ordered GeSe$_{0.5}$Te$_{0.5}$ (Pmn2$_1$), under biaxial strain of +2.4% in the (010) plane, other dimensions fixed by LDA -> hole effective mass m$_h$* harmonically averaged over directions 0.358 m0
HfTi$_3$C$_3$Si (R3m), -0.5% uniaxial deformation along [0001] by r2SCAN -> mean atomic volume 12.2 Å³/atom